Computed values

fluorinated monoclinic HfO2(001), with 7.6 bridging F per nm², recoil ejection of HfF from the surface, kick along the outward normal to the group HfF as a whole with ligands that it shared with its neighbours, which has 4 Hf-O, 1 Hf-F and 1 F-Hf bonds to the surface and whose Hf lies 1.13 Å below the highest atom, 1.06 nm² cell at 0 K, one trajectory after a recoil of 14.26 eV by r²SCAN molecular dynamics (remark: may be off, as the trajectory didn't conserve energy well) => force pulling the HfF back (at 184.87 fs) 2.12 eV/Å, force pulling the HfF back (at 247.78 fs) -0.35 eV/Å